At the r2SCAN+rVV10 level, α-WLa2O6 shows a hole conductivity effective mass (directional harmonic mean) of 2.677 m₀.

At the LDA level, WS2 (tungsten disulfide) in P-6m2 (at p = 4.5 GPa) shows a conduction-band effective mass of 0.52 m₀.

According to vdW-DF-cx, Pd3PtNb2 in Pmm2 (remark: doubtful: it includes the strain energy of another functional's geometry) has a formation energy per atom of -0.53 eV/atom.

At the AM05 level, V2N (divanadium nitride) in P42/mnm shows a volume of 10.4 Å3/atom.

At the MACE-MPA-0+D3(BJ) (machine-learned potential) level, AlWO4 in C2/m (under biaxial strain of -1.2% in the (001) plane) (remark: doubtful) shows an E_strain of 2.291 meV per atom and a mean in-plane normal stress in the tension-positive convention of -2.924 GPa.

At the PBEsol level, SnZnSe in R3m shows a volume of 27.1 Å3/atom.

According to r2SCAN, VMoCr2N4 in P3m1 (P3m1 ordering, 4% unlike pairs) has a formation energy per atom of -0.68 eV/atom.

According to r2SCAN, InCu3 in Fm-3m has a lattice constant a of 6.048 Å, a density of 9.171 g/cm3 and an average nearest-neighbor distance ⟨d_NN⟩ of 2.619 Å.

At the PBEsol level, Hg8S6TeSe in Pm (remark: doubtful: two programs disagree under PBEsol) shows a formation energy per atom of -0.16 eV/atom.

According to HSE03, PdCo2CrN in P4/mmm (+2.4% [001] uniaxial strain) has a calculated band gap E_g of 0.00 eV.

At the r2SCAN level, Ga8Pb in I4/mmm (on the lattice of Al8Pb) shows an average nearest-neighbor distance ⟨d_NN⟩ of 2.774 Å and an average nearest-neighbor distance at the 12-coordinate Ga site of 2.925 Å.

According to PBEsol, W2Ta3CN4 in P3m1 has a calculated band gap E_g of 0.00 eV.

According to MACE-MPA-0 (machine-learned potential), Ni2Co2Fe in R3m has a bulk elastic modulus of 184 GPa.

According to PET-OMat-S (machine-learned potential), Pd9Mn2Zr in P4/mmm (+1.2% [100] uniaxial strain) has an E_strain of 0.658 meV per atom and a σ_uniaxial (tensile > 0) of 1.153 GPa.

According to PBEsol, Ti2ZrSi3 in I4/mmm has an electronic density of states near the Fermi level (within about 0.4 eV) of 0.694 states/eV per atom.

According to HSE03, CoCrCl6 in R-3 has a maximum spin magnetic moment on a single atom of 2.845 Bohr magnetons.